{"formula": "bulk AlSb (F-43m) in which 1.56% of the antimony sites are occupied by tellurium (impurity density 2.7×10²⁰ cm⁻³)", "case": "charge-neutral periodic doping, cell fixed to the undoped r2SCAN+rVV10 lattice, dopant site symmetry -43m", "xc": "DFT-r2SCAN", "remark": "not checked against measurements", "mean nearest-neighbor distance of Te [Å]": 2.760, "displacement of Te from the lattice site [Å]": 0.00, "mean nearest-neighbor distance of the replaced atom in the undoped host [Å]": 2.667}